Calculated properties

Within HSE06, NaLi3B2F10 [C2/m] (-0.5% biaxial strain in the (001) plane) is found to have an average volume per atom of 11.0 Å3/atom.